ωB97M-V/C-PCM//B3LYP-D4 gives the aqueous cleavage of the Si-N bond of Si(SiH3)2(NH2)-NHSiH3 (a cluster model of silicon-rich nitride) by water (3 further explicit waters, in pure water, associative path) (remark: this method missed its lab check) a Gibbs free energy change from the separated reactants to the product complex at 25 °C of -17.7 kJ/mol.
CCSD(T)//ωB97X-D3(BJ) gives the Ni(CO)(N₂)⁻ + CO channel of dissociative attachment to Ni(CO)₂(N₂) in the gas phase (remark: not checked against measurements; some of this molecule's thresholds have a large triples correction; spin-contaminated) a thermochemical onset at 0 K of 1.23 eV.
ωB97X-D3(BJ) predicts that gaseous Hf(NHSiH2NHSiH2(cyclo[C(CH3)CHCHCHCH]))(MeCp)(CH3)2 has a total dipole moment of 1.34 D.
r2SCAN on HSE06 geometries gives the Zn(Ga)–N(O) pair in beta-gallia [C2/m, No. 12] (charge +3, spin 1/2, on the Ga site with 4 O at a mean 1.84 Å and the O site with 3 Ga at a mean 1.91 Å, about Cs symmetry, nucleus: Ga with 4 O at 1.78 to 1.97 Å, 2.64 Å from the atom with the most spin, mean of 2 alike) an e²qQ/h for ⁶⁹Ga of 44.1 MHz and an atomic spin population (Voronoi partitioning) of 0.012 electrons.
r2SCAN+rVV10 gives OH-terminated Si(111) (one OH per top Si) with 0.9 OH per nm² replaced by Cl (cell area 1.15 nm²) (remark: this method missed its lab check on level shifts) a valence-band maximum (VBM) of the upper half-slab on the absolute vacuum scale of -4.61 eV and a lowest empty level of the top half of the slab, measured from vacuum of -3.50 eV.
r2SCAN predicts that nitrogen on the oxygen site near the interface of a-SiO₂ on a-InGaZnO₄ (site with 2 Si and 1 Zn neighbors in amorphous SiO₂, 1.3 Å away from interface 1) (remark: one site in one model; the same calculation in HSE06 missed its lab check) has a defect level (0/-1) above E_V of a-InGaZnO₄ of 1.09 eV.
r2SCAN+rVV10 gives 4-atom rhenium cluster on the (111) surface of silver (unreacted with the surface) (remark: this method missed its lab check) an energy change on going from the flat-lying to the heaped or upright form of 0.93 eV.
ωB97M-V/SMD//B3LYP-D4 gives the aqueous cleavage of the Si-O bond of Si-OH at a corner of the cube Si8O12, whose other corners bear H (a cluster model of SiO2) by H3PO4 (associative attack at 1 molar etchant, with 3 more water molecules included explicitly) (remark: this method missed its lab check) a free energy of the pre-reaction complex with respect to the isolated reactants at 25 °C of 15.7 kJ/mol, a free energy of the Si–O bond-forming transition state TS1 relative to the isolated reactants at 25 °C of 60.3 kJ/mol, a G(first intermediate, adduct) − G(separated reactants) at 25 °C of 55.2 kJ/mol, a relative Gibbs energy of the adduct INT2 (25 °C, separated reactants as zero) of 70.7 kJ/mol, a free energy at 25 °C of the third activated complex (cleavage of the Si-O bond) with the separated reactants taken as zero of 71.6 kJ/mol and a Gibbs free energy change from the separated reactants to the product complex at 25 °C of 18.1 kJ/mol.
HSE06 gives W(Ge) in ordered GeSe₀.₂₅S₀.₇₅ [P1̄, No. 2] (alloy with ordered site occupancy, 2i crystallographic site with 3 adjacent sulfur atoms, 2.44 Å away on average) a maximum stable charge state of 1 e and a lowest charge state that is stable of -2 e.
binary-encounter-Bethe (BEB) theory on G0W0 levels//ωB97X-D3(BJ) predicts that gaseous GeMe2Et (name: ethyldimethylgermanium) (remark: not checked against measurements) has an electron impact energy at maximum σ_ion of 66 eV.
rev-vdW-DF2 gives CH₂CH(CH₂)O(a) → CH₂CH(CH)O(a) + H(a) on the Rh(100) facet a r(C···H) of the scissile bond in the transition structure of 1.59 Å, a ν‡ (magnitude of the imaginary frequency, fixed slab) of 806 cm-1, a q_Bader(ads) at the TS of -0.66 e and a ZPE correction to E_a,fwd of -0.14 eV.
r2SCAN+rVV10 predicts that the etch step *SnBr + HBr(g) → *SnBr-Br + H (on 1 O) (HBr splitting its H-Br bond; once the site has reacted with 1 HBr) on SnO₂(110) (rutile, P4_2/mnm, clean surface) (in-plane cell area of 1.29 nm²) (remark: not checked against measurements; sensitive to the slab's thickness) has an energy of adsorption before reaction (negative = favourable) of -0.43 eV.
r2SCAN+rVV10 gives a C atom (bonded to 3 H and N; one of 6 alike) of intact adsorbed HfCp(NMe2)3 on pristine palladium (111) substrate (adsorption density 0.95 nm⁻²) a distance from C to its nearest bonded H neighbour of 1.09 Å, a maximum bond distance r_max(C–H) of 1.11 Å, a C–N bond length of 1.47 Å and a z − z(top heavy atom of the adsorbate-free surface) of 2.8 Å.
r2SCAN predicts that Rh(Cd) in zinc-blende cadmium(II) sulfide [F4̄3m, No. 216] has a d_NN(Rh–S) at q = +1 of 2.31 Å, a displacement of Rh from the lattice site in charge state +1 of 0.03 Å, a d_NN(Rh–S) at q = 0 of 2.42 Å and a displacement of Rh from the lattice site in charge state 0 of 0.04 Å.
r2SCAN with a full core hole gives an O atom (neighbours Zn at 1.91 Å (which has 3 O), Zn at 1.95 Å (4 O), Zn at 2.00 Å (4 O), Zn at 2.07 Å (5 O); 2.73 Å from the defect) at an O vacancy (charge 0; the missing O was bonded to 1 In and 3 Zn; nearest metals In at 1.9 Å, Zn at 2.0 Å, Zn at 2.5 Å, Zn at 2.6 Å and Zn at 3.3 Å) in amorphous indium zinc oxide with an atomic In:Zn ratio of 1:2 (remark: such values missed their lab check; a learned potential made the glass; the structure isn't a minimum in HSE06; includes a lasting rearrangement of the glass) a ΔE_onset (O K-edge XAS, relative to the same atom without the defect) of -0.06 eV and an O K-edge absorption centroid shift relative to the same atom without the defect of 0.01 eV.
r2SCAN predicts that an O atom (bonded to 1 In and 2 Ga; to 2 In and 2 Ga without the defect; 3.65 Å from the defect) at an O vacancy holding two H (charge +2; as one H on metal and a hydroxyl; the missing O was bonded to 3 In and 1 Ga; nearest metals Ga at 2.0 Å, In at 2.1 Å, In at 2.2 Å, In at 2.4 Å and In at 3.6 Å) in amorphous In-Ga oxide (In:Ga = 3:1) (remark: such values missed their lab check; a learned potential made the glass; the sign means little, as η is near 1) has a ¹⁷O quadrupole coupling constant (C_Q) of 4.33 MHz and a quadrupolar asymmetry parameter η_Q of 0.92.
LAK on r2SCAN geometries predicts that an O atom (bonded to 3 Ga; 3.00 Å from the defect) at interstitial H (charge +1; as a hydroxyl; nearest metals Ga at 2.4 Å, Ga at 2.5 Å, Ga at 2.6 Å, Ga at 3.0 Å and Ga at 3.4 Å) in amorphous indium gallium oxide with an atomic In:Ga ratio of 1:5 (remark: such values missed their lab check; a learned potential made the glass) has a ¹⁷O quadrupole coupling constant (C_Q) of 3.84 MHz.
r2SCAN+rVV10 gives the band of the Si-O stretch of O bonded to Hf and Si (mixed with the symmetric Hf-O stretch of O bonded to Hf and Si; the higher in wavenumber of 2 such; one mode per cell) at the reacting site after the step O-H* + O-HfI3* → (O)2HfI2* + HI (earlier: HfI4 binds at O-H and loses I as HI) on a-SiO₂ (4.1 OH/nm²) (simulation cell of 1.5 nm²) (remark: such values missed their lab check in r2SCAN+rVV10; one small patch, and a learned potential made the glass; the product may have lower forms) a wave number (harmonic) of 1067 cm-1 and a harmonic wavenumber with deuterium substituted for hydrogen of 1064 cm-1.
r2SCAN gives a Ga atom (bonded to 4 O at 1.83 to 1.85 Å) in amorphous indium gallium oxide with an atomic In:Ga ratio of 1:2 (defect-free quenched configuration #6) (remark: such values missed their lab check; a learned potential made the glass) a ⁷¹Ga NMR quadrupolar coupling parameter C_Q of 17.0 MHz and a quadrupolar asymmetry parameter η_Q of 0.55.
HISS predicts that V_O in amorphous In-Sc-O (In:Sc = 5:1 at. ratio) (no. of sampled sites that can trap electrons: 10, Fermi level position: CBM) (remark: a learned potential made the glass; not checked against measurements) has a sites stable in the +2 charge state, as a share of all sites of 60 % and a sites stable in the 0 charge state, as a share of all sites of 40 %.
r2SCAN ΔSCF on HSE06 geometries predicts that an O atom (bonded to 1 H at 0.97 Å and 3 Hf at 2.15 to 2.35 Å; bonded to the added H; 4.4 Å into the amorphous Hf0.5Zr0.5O2 from the interface) at interstitial H (charge +1; 4.6 Å into the amorphous Hf0.5Zr0.5O2 from the interface) in a stack of amorphous Hf₀.₅Zr₀.₅O₂/amorphous SiO₂ heterostructure (remark: atoms' shifts narrowly missed their lab check; one small model of the interface) has an O 1s chemical shift relative to the same atom in the absence of the defect of 2.53 eV.
HSE06 predicts that N on O's site in α-Al2O3 [R-3c] (net spin 1 μB at charge +2 and 0 μB at charge +1) (remark: the spin is unsure; such barriers missed their lab check, and real ones can be far lower) has a hole capture barrier E_b (classical, CCD, initial charge state q = +1) of 0.05 eV and a Marcus-theory energy barrier to hole capture, initial charge +1 of 0.05 eV.
r2SCAN predicts that a Zn atom (bonded to 4 O at 1.95 to 2.09 Å) in amorphous gallium zinc oxide with an atomic Ga:Zn ratio of 2:1 (defect-free quenched configuration #4) (remark: such values missed their lab check; a learned potential made the glass) has a ⁶⁷Zn quadrupolar coupling constant C_Q of 13.2 MHz and a quadrupolar asymmetry parameter η_Q of 0.87.
r2SCAN+rVV10 on r2SCAN geometries predicts that the recoil ejection of HfF3 from the surface of rearranged form of fluorinated monoclinic HfO2(-111), with F, then modified (O replaced by 2 F: 0.8 per nm²) (COM kick to HfF₃ along the outward normal, 3 Hf-F bonds to slab, group's Hf at depth 1.07 Å from topmost atom, A_cell = 1.31 nm², T = 0 K) (remark: not checked against measurements) has an energy required to fully detach neutral HfF₃ without re-optimisation of either fragment of 9.38 eV.
r2SCAN predicts that an O atom (bonded to 1 In and 2 Ga; 3.51 Å from the defect) at an O vacancy with one H 3.3 Å away (charge -1; as H on metal; the missing O was bonded to 1 In and 2 Ga; the metals nearest to the vacant site are In at 1.5 Å, Ga at 1.7 Å, Ga at 2.7 Å, Ga at 3.5 Å and In at 3.7 Å) in amorphous indium gallium oxide with an atomic In:Ga ratio of 1:1 (remark: not checked against measurements; a learned potential made the glass; metals trap two of the electrons, and in HSE06 such forms are almost never as stable as charge +1; without the cell's charged background, about 0.2 eV higher per unit of positive charge; with the core hole its sign may differ) has an initial-state contribution to the O 1s binding energy shift from the average over O atoms in the defect-free film of -0.33 eV and an initial-state O 1s core-level binding energy shift relative to the same atom in the defect-free structure of -0.20 eV.
rev-vdW-DF2 gives a single Ga atom adsorbed on monolayer 1T-HfS₂ (remark: the same calculation in r2SCAN+rVV10 missed its lab check on metal adatoms) an adsorption energy relative to the free atom (negative = bound) of -2.362 eV.
r2SCAN gives H_i close to the Ge(001)–Al₂O₃ boundary (3.9 Å into the Ge from interface 1, the upper (001) face of Ge against Al₂O₃, bonded to 2 Ge at charge +1, bonded to 1 Ge at charge -1) (remark: one site in one model; the same calculation in HSE06 missed its lab check) a spacing of the (q/q−1) and (q+1/q) charge transition levels, U_eff = ε(q/q−1) − ε(q+1/q), at q = 0 of -0.04 eV.
HSE06 predicts that Rh(Si) in hafnon (hafnium(IV) silicate) (remark: less sure for a partly filled d or f shell; the host's gap may be too narrow) has an ε(-1/-2) − E_v of 4.32 eV and an E_c − ε(-1/-2) of 2.92 eV.
PBEsol on HSE06 geometries predicts that the P(N)–Be(Ga) pair in gallium mononitride (charge 0, spin 1/2, about Cs symmetry, nucleus: Ga with 4 N at 1.97 to 1.98 Å, 3.14 Å from the atom with the most spin) (remark: the isotropic part lacks core polarization) has an isotropic hf interaction constant a of ⁶⁹Ga of -12.0 MHz and a ⁶⁹Ga anisotropic hyperfine parameter b (A∥ = a + 2b) of 1.44 MHz.
ωB97X-D3(BJ) predicts that the transition state of the gas-phase ligand exchange Co(EtCp)2 + AlH3 → CoH(EtCp) + AlH2(EtCp) (doublet PES, step 2 of 2) has an interatomic distance R(Co-C) for the bond cleaved during the reaction of 2.36 Å, a bond order (Mayer) of the Co–C bond broken on going from reactants to products of 0.57, an interatomic distance R(Al-H) for the bond cleaved during the reaction of 1.74 Å, a bond order (Mayer) of the Al–H bond broken on going from reactants to products of 0.52, a Co-H bond distance (bond that forms during the reaction) of 1.59 Å and a Mayer bond index of the Co-H bond that the reaction creates of 0.47.
HSE06 predicts that H_i close to the Ge(001)–HfO₂ boundary (0.2 Å into the amorphous HfO2 from interface 1, the upper (001) face of Ge against HfO2, bonded to 1 O at charge +1, bonded to 1 O at charge -1) (remark: one site in one model; includes a wider rearrangement of the stack; the H stays a proton, with its electrons on the stack's own atoms; not converged with the cell's size; this method missed its lab check) has a spacing of the (q/q−1) and (q+1/q) charge transition levels, U_eff = ε(q/q−1) − ε(q+1/q), at q = 0 of -0.56 eV.
LAK on r2SCAN+rVV10 geometries predicts that F-substituted 2H-WSe₂ (P63/mmc, 2.08% of Se replaced, N_F = 6.7×10²⁰ cm⁻³) (layered bulk, q = 0 dopants in a periodic supercell, cell fixed at the host r2SCAN+rVV10 lattice, dopant site m, spin-orbit coupling not included) (remark: not checked against measurements; another form is close in energy, and other methods may prefer it; other states lie between the host-like edges) has a calculated lowest unoccupied minus highest occupied band energy in the doped supercell over the k-point set of 0.922 eV.